## BaPb3 (R-3m, no. 166)
SCAN results
DOS near EF (about ±0.4 eV): 0.482 states/eV per atom